HSE06 run on V_O with added H near the a-ZrO₂/a-Al₂O₃ interface, 5.2 Å from interface 1 on the amorphous Al₂O₃ side (remark: one site in one model; a nearby site is lower; a lower state of another sort isn't counted; a lower structure may be missing; the passivant doesn't stay bonded at the defect; includes a wider rearrangement of the stack; its depth differs with its charge; not checked against measurements) finished: binding energy (positive if bound) relative to interstitial H 4.7 Å into the amorphous Al2O3 (Fermi level at the VBM of amorphous ZrO2) = 1.51 eV